First-principles data

Calculations on an adlayer of SiH3 on Si-terminated tetragonal WSi2(112) (1.24 nm² cell) with optB88-vdW//rev-vdW-DF2 (remark: not checked against measurements; at best metastable in rev-vdW-DF2) yield an average formation energy per adsorbate at a coverage of 0.8 nm⁻², relative to gas-phase SiH4 and H2 of -0.84 eV.

With optB88-vdW//rev-vdW-DF2, we obtain for an adlayer of atomic Ru on Ru/Si-terminated CsCl-type RuSi(110) (in-plane cell area 0.97 nm²) (remark: not checked against measurements; the surface itself rearranges; lies above a mixture of thinner and denser layers in rev-vdW-DF2) an average formation energy per adsorbate with respect to solid Ru, 12.3 adsorbates/nm² of 0.85 eV.

Calculations on CH3C/Ru(0001) (in-plane cell area 1.02 nm²) with RPBE//rev-vdW-DF2 yield an average formation energy per adsorbate at a coverage of 1.0 nm⁻², relative to gas-phase CH4 and H2 of 1.51 eV, an average formation energy per adsorbate at a coverage of 2.9 nm⁻², relative to gas-phase CH4 and H2 of 1.55 eV, an average formation energy per adsorbate at a coverage of 3.9 nm⁻², relative to gas-phase CH4 and H2 of 1.58 eV, an average formation energy per adsorbate at a coverage of 5.9 nm⁻², relative to gas-phase CH4 and H2 of 1.69 eV, an average formation energy per adsorbate at a coverage of 6.9 nm⁻², relative to gas-phase CH4 and H2 of 1.74 eV and an average formation energy per adsorbate at a coverage of 7.9 nm⁻², relative to gas-phase CH4 and H2 of 1.79 eV.

Calculations on SiH3 adlayer on the Co/Si-terminated CoSi(100) surface (in-plane cell area 1.17 nm²) with r²SCAN+rVV10//rev-vdW-DF2 (remark: not checked against measurements; the slab's lower magnetic state isn't used) yield an average formation energy per adsorbate at a coverage of 6.8 nm⁻², relative to gas-phase SiH4 and H2 of -1.01 eV and an average formation energy per adsorbate at a coverage of 8.5 nm⁻², relative to gas-phase SiH4 and H2 of -0.63 eV.

With RPBE//rev-vdW-DF2, we obtain for an adlayer of TaCp on Al-terminated Al3Ta(110) (1.4 nm² cell) (remark: not checked against measurements) an adlayer formation energy per adsorbate at 0.7/nm², with bulk Ta, gaseous CH4 and gaseous H2 as reference states of 6.01 eV, an adlayer formation energy per adsorbate at 1.4/nm², with bulk Ta, gaseous CH4 and gaseous H2 as reference states of 5.82 eV, an adlayer formation energy per adsorbate at 2.9/nm², with bulk Ta, gaseous CH4 and gaseous H2 as reference states of 6.02 eV and an adlayer formation energy per adsorbate at 4.3/nm², with bulk Ta, gaseous CH4 and gaseous H2 as reference states of 6.75 eV.

With r²SCAN+rVV10//rev-vdW-DF2, we obtain for N adlayer on γ-TiAl (110), Al termination (in-plane cell area 1.37 nm²) (remark: not checked against measurements; the slab's lower magnetic state isn't used) an adlayer formation energy per adsorbate at 0.7/nm², with gas-phase N2 as the reference state of -2.24 eV and an adlayer formation energy per adsorbate at 2.2/nm², with gas-phase N2 as the reference state of -2.24 eV.

With RPBE//rev-vdW-DF2, we obtain for I/Ir(111) adlayer system with atomic I (in-plane cell area 1.03 nm²) an adlayer formation energy per adsorbate at 6.8/nm², with gas-phase I2 as the reference state of -0.95 eV, an adlayer formation energy per adsorbate at 7.8/nm², with gas-phase I2 as the reference state of -0.78 eV and an adlayer formation energy per adsorbate at 8.7/nm², with gas-phase I2 as the reference state of -0.49 eV.

Calculations on a C5H5 overlayer on Si-terminated CoSi2(111) (in-plane cell area 1.49 nm²) with RPBE//rev-vdW-DF2 (remark: not checked against measurements) yield an average formation energy per adsorbate at a coverage of 0.7 nm⁻², relative to gas-phase CH4 and H2 of 6.93 eV, an average formation energy per adsorbate at a coverage of 1.3 nm⁻², relative to gas-phase CH4 and H2 of 7.01 eV, an average formation energy per adsorbate at a coverage of 2.0 nm⁻², relative to gas-phase CH4 and H2 of 7.06 eV, an average formation energy per adsorbate at a coverage of 2.7 nm⁻², relative to gas-phase CH4 and H2 of 7.16 eV, an average formation energy per adsorbate at a coverage of 4.0 nm⁻², relative to gas-phase CH4 and H2 of 7.45 eV and an average formation energy per adsorbate at a coverage of 4.7 nm⁻², relative to gas-phase CH4 and H2 of 7.62 eV.

With r²SCAN+rVV10//rev-vdW-DF2, we obtain for CHC adlayer on the N/Ti-terminated TiN(100) surface (in-plane cell area 1.07 nm²) (remark: not checked against measurements; at best metastable in rev-vdW-DF2) an average formation energy per adsorbate at a coverage of 10.2 nm⁻², relative to gas-phase CH4 and H2 of 4.89 eV.

Calculations on an adlayer of atomic Br on Al-terminated Al3Ti(110) (1.4 nm² cell) with RPBE//rev-vdW-DF2 (remark: not checked against measurements) yield an adlayer formation energy per adsorbate at 0.7/nm², with gas-phase Br2 as the reference state of -1.72 eV, an adlayer formation energy per adsorbate at 2.9/nm², with gas-phase Br2 as the reference state of -1.71 eV and an adlayer formation energy per adsorbate at 4.3/nm², with gas-phase Br2 as the reference state of -1.70 eV.

Calculations on ethylcyclopentadienyl on the Co(0001) surface (in-plane cell area 0.85 nm²) with RPBE//rev-vdW-DF2 (remark: not checked against measurements) yield an average formation energy per adsorbate at a coverage of 1.2 nm⁻², relative to gas-phase CH4 and H2 of 7.90 eV, an average formation energy per adsorbate at a coverage of 2.4 nm⁻², relative to gas-phase CH4 and H2 of 8.30 eV, an average formation energy per adsorbate at a coverage of 3.5 nm⁻², relative to gas-phase CH4 and H2 of 8.88 eV and an average formation energy per adsorbate at a coverage of 4.7 nm⁻², relative to gas-phase CH4 and H2 of 9.32 eV.

With optB88-vdW//rev-vdW-DF2, we obtain for Si/Rh(111) adlayer system with atomic Si (in-plane cell area 1.01 nm²) an average formation energy per adsorbate at a coverage of 1.0 nm⁻², relative to gas-phase SiH4 and H2 of -1.37 eV, an average formation energy per adsorbate at a coverage of 4.0 nm⁻², relative to gas-phase SiH4 and H2 of -1.35 eV, an average formation energy per adsorbate at a coverage of 6.0 nm⁻², relative to gas-phase SiH4 and H2 of -1.31 eV, an average formation energy per adsorbate at a coverage of 7.9 nm⁻², relative to gas-phase SiH4 and H2 of -1.29 eV, an average formation energy per adsorbate at a coverage of 9.9 nm⁻², relative to gas-phase SiH4 and H2 of -1.19 eV and an average formation energy per adsorbate at a coverage of 11.9 nm⁻², relative to gas-phase SiH4 and H2 of -1.05 eV.

With RPBE//rev-vdW-DF2, we obtain for a layer of P adatoms on NiSi(010) with Ni/Si termination (lattice constants b < a < c) (in-plane cell area 1.16 nm²) (remark: not checked against measurements) an average formation energy per adsorbate at a coverage of 14.7 nm⁻², relative to gas-phase PH3 and H2 of -0.19 eV.

With rev-vdW-DF2, we obtain for NH2/t-MoSi2(112), Si-terminated surface (in-plane cell area 1.24 nm²) (remark: not checked against measurements; the surface itself rearranges) an average formation energy per adsorbate at a coverage of 4.8 nm⁻², relative to gas-phase NH3 and H2 of -0.85 eV, an average formation energy per adsorbate at a coverage of 6.5 nm⁻², relative to gas-phase NH3 and H2 of -0.80 eV, an average formation energy per adsorbate at a coverage of 8.1 nm⁻², relative to gas-phase NH3 and H2 of -0.75 eV, an average formation energy per adsorbate at a coverage of 9.7 nm⁻², relative to gas-phase NH3 and H2 of -0.65 eV, an average formation energy per adsorbate at a coverage of 12.9 nm⁻², relative to gas-phase NH3 and H2 of -0.48 eV and an average formation energy per adsorbate at a coverage of 13.7 nm⁻², relative to gas-phase NH3 and H2 of -0.41 eV.

Calculations on a C5H5 overlayer on Si-terminated NbSi2(10-12) (in-plane cell area 2.05 nm²) with r²SCAN+rVV10//rev-vdW-DF2 (remark: not checked against measurements) yield an average formation energy per adsorbate at a coverage of 3.9 nm⁻², relative to gas-phase CH4 and H2 of 6.16 eV, an average formation energy per adsorbate at a coverage of 4.4 nm⁻², relative to gas-phase CH4 and H2 of 6.37 eV and an average formation energy per adsorbate at a coverage of 5.9 nm⁻², relative to gas-phase CH4 and H2 of 6.77 eV.

With rev-vdW-DF2, we obtain for a layer of adsorbed CHC on silicon-terminated Mo5Si3 (110) (in-plane cell area 1.01 nm²) (remark: not checked against measurements; the surface itself rearranges; lies above a mixture of thinner and denser layers in rev-vdW-DF2) an average formation energy per adsorbate at a coverage of 6.0 nm⁻², relative to gas-phase CH4 and H2 of 3.32 eV.

Calculations on a layer of CH3O adsorbed on the silicon-terminated (210) face of HfSi (indexed with b < c < a) (in-plane cell area 1.07 nm²) with r²SCAN+rVV10//rev-vdW-DF2 (remark: not checked against measurements; the surface itself rearranges) yield an adlayer formation energy per adsorbate at 9.4 nm⁻², from CH4(g), H2O(g) and H2(g) of 0.19 eV.

With r²SCAN+rVV10//rev-vdW-DF2, we obtain for BH/Pt(111) (in-plane cell area 1.29 nm²) (remark: the surface itself rearranges) an average formation energy per adsorbate at a coverage of 17.1 nm⁻², relative to gas-phase BH3 and H2 of -1.62 eV.

With RPBE//rev-vdW-DF2, we obtain for (CH3)3CN/Mo(111) (in-plane cell area 1.2 nm²) (remark: not checked against measurements; a forced packing, past saturation) an adlayer formation energy per adsorbate at 5.0 nm⁻², from CH4(g), NH3(g) and H2(g) of 5.13 eV.

Calculations on an adlayer of CH2CHCH2 on Si-terminated IrSi(011) (axes b < a < c) (1.57 nm² cell) with rev-vdW-DF2 (remark: not checked against measurements) yield an average formation energy per adsorbate at a coverage of 0.6 nm⁻², relative to gas-phase CH4 and H2 of 1.86 eV.

With rev-vdW-DF2, we obtain for an adlayer of acac on Sc/Si-terminated ScSi(010) (axes c < a < b) (1.16 nm² cell, acac: acetylacetonate) (remark: not checked against measurements; lies above a mixture of thinner and denser layers in rev-vdW-DF2) an adlayer formation energy per adsorbate at 1.7 nm⁻², from CH4(g), H2O(g) and H2(g) of 2.15 eV.

Calculations on NH adlayer on the Al/Rh-terminated RhAl(110) surface (in-plane cell area 1.01 nm²) with rev-vdW-DF2 (remark: not checked against measurements; the surface itself rearranges) yield an average formation energy per adsorbate at a coverage of 8.9 nm⁻², relative to gas-phase NH3 and H2 of -0.04 eV, an average formation energy per adsorbate at a coverage of 9.9 nm⁻², relative to gas-phase NH3 and H2 of 0.01 eV, an average formation energy per adsorbate at a coverage of 11.9 nm⁻², relative to gas-phase NH3 and H2 of 0.20 eV and an average formation energy per adsorbate at a coverage of 12.9 nm⁻², relative to gas-phase NH3 and H2 of 0.33 eV.

With RPBE//rev-vdW-DF2, we obtain for an adlayer of NiCp on Ni(111) (in-plane cell area 1.32 nm²) (remark: not checked against measurements; lies above a mixture of thinner and denser layers in rev-vdW-DF2) an adlayer formation energy per adsorbate at 2.3/nm², with bulk Ni, gaseous CH4 and gaseous H2 as reference states of 6.93 eV.

With rev-vdW-DF2, we obtain for N(CH3)2 adlayer on Si-terminated TiSi2 (C54) (111) (in-plane cell area 1.36 nm²) (remark: not checked against measurements; the surface itself rearranges) an adlayer formation energy per adsorbate at 5.9 nm⁻², from CH4(g), NH3(g) and H2(g) of 1.56 eV.